Calculated properties

According to RPBE, CdMg7 (P-6m2) (remark: doubtful) has a D(E) averaged from about 0.2 eV below to about 0.2 eV above E_F of 0.328 states/eV per atom.